First-principles data

CH$_2$CH* → CH$_2$* + CH* on the Si-terminated ZrSi$_2$(021) surface (c < a < b); rev-vdW-DF2; C-C distance in the transition state (breaking bond): 2.12 Å; magnitude of the transition state's imaginary frequency (rigid slab): 302 cm-1; net Bader charge on the adsorbate in the transition state: -1.97 e; zero-point correction to the forward barrier: -0.11 eV
MoSn$_2$ (P6$_2$22, hexagonal), at the r2SCAN equilibrium geometry; r2SCAN + spin-orbit coupling + Boltzmann transport with a constant relaxation time (remark: the same calculation in r2SCAN missed its lab check on Hall coefficients for a constant mean free path; so anisotropic that a polycrystal's value can lie far from the mean); ordinary weak-field Hall coefficient at 295 K (negative if electron-like) (field along a): 13.6 ×10⁻¹⁰ m³/C; ordinary weak-field Hall coefficient at 295 K (negative if electron-like) (field along c): -8.89 ×10⁻¹⁰ m³/C; ordinary weak-field Hall coefficient at 295 K (negative if electron-like) (averaged over directions): 6.13 ×10⁻¹⁰ m³/C